Calculated properties

Task: estimate the DFT-PBE result for CaErNi4 (F-43m) (remark: 4f levels left out).
Answer: computed band gap 0.00 eV

Task: estimate the rev-vdW-DF2 result for Mg(OH)2·H2O (P1).
Answer: net magnetic moment 0.00 μB per atom

Q: What does DFT-r2SCAN give for TiW4C5 (R-3m) (no spin)?
A: The volume is 10.3 Å³ per atom.

Task: estimate the DFT-PBE result for Hf5Os3 (P63/mcm).
Answer: density 15.98 g/cm³, cohesive energy 7.56 eV/atom and states at Fermi level 0.67 per eV per atom

Q: What does DFT-HSE06 give for Na2Zn4O5 (C2/m)?
A: The computed band gap is 2.54 eV.

Task: estimate the r²SCAN+U result for Na5Mn4O10 (P1).
Answer: net magnetic moment 0.00 μB per atom

Q: What does r²SCAN+U give for double perovskite Ca2FeWO6 (P21/c)?
A: The density is 5.85 g/cm³ and the energy above competing phases is -17 meV/atom.

Q: What does DFT-r2SCAN give for CrRuP (Pnma)?
A: The density is 7.63 g/cm³ and the cohesive energy is 5.02 eV/atom.

Task: estimate the DFT-r2SCAN result for Co (P63/mmc).
Answer: largest atomic moment 1.93 μB, magnetisation 1.96 T, size of the spin polarisation at Fermi level 67 % and lead of parallel spins over the best other order 67 meV per magnetic atom
In the lab, Co (hcp, P63/mmc) shows a saturation magnetisation of 1.817 T. In the lab, Co (phase not stated) shows an ordered moment of 1.71 μB (for Co, spin moment, 3d plus 4s, neutron diffraction).

Q: What does DFT-r2SCAN give for Sc3AsS3 (Pc)?
A: The bulk modulus is 67 GPa.

Q: What does DFT-r2SCAN give for L21 Pd2ZrAl?
A: The formation energy is -0.83 eV per atom.

Q: What does r²SCAN+rVV10 give for RbGaS3 (P21/c)?
A: The mass that the first step takes up as O2 is 8.5 %.

Task: estimate the DFT-r2SCAN result for Mg3Fe3Ti2O12 (P1).
Answer: density 4.33 g/cm³, energy above competing phases 38 meV/atom and cohesive energy 5.65 eV/atom

Q: What does harmonic phonons (PBEsol, with r²SCAN+U's Born charges) give for NaHg2TiF6 (P-1) (element: Ti)?
A: The lowest optical phonon at Γ (negative if imaginary) by PBEsol is 27 cm⁻¹, the highest phonon at Γ without the LO shift by PBEsol is 689 cm⁻¹, the lowest phonon among the waves that double the cell (negative if imaginary) by PBEsol is 12 cm⁻¹, the most imaginary phonon (negative, or 0 if there is none) by PBEsol is 0 cm⁻¹, the top of the phonon spectrum by PBEsol is 743 cm⁻¹ and the mean phonon frequency by PBEsol is 228 cm⁻¹.

Q: What does DFT-r2SCAN give for Cd2Cr3RhTe8 (C2/c)?
A: The volume is 27.9 Å³ per atom.

Q: What does r²SCAN+rVV10 give for SrSO4·H2O (P32)?
A: The net magnetic moment is 0.00 μB per atom.